AlInZn3O6 [R3m, #160] by r2SCAN meta-GGA → electrons per atom (filled shells, Al 3p) 0.7, band centre from the valence band top (filled shells, Al 3p) -4.70 eV, electrons per atom (filled shells, O 2p) 5.2, band centre from the valence band top (filled shells, O 2p) -2.99 eV